{"compound": "TlInRuH6", "space_group": "P312", "method": "HSE06 hybrid DFT", "calculated min. direct gap [eV]": 2.374, "Hill shear modulus [GPa]": 18.55, "polycrystalline Young's modulus (Hill) [GPa]": 48.80, "elastic stiffness constant C11 [GPa]": 104.1, "elastic stiffness constant C12 [GPa]": 61.01, "elastic stiffness constant C13 [GPa]": 15.32}
{"compound": "MgLi5", "space_group": "P-62m", "method": "r2SCAN meta-GGA", "lowest optical-branch frequency at the BZ center (negative for an imaginary mode) [1/cm]": 123.3}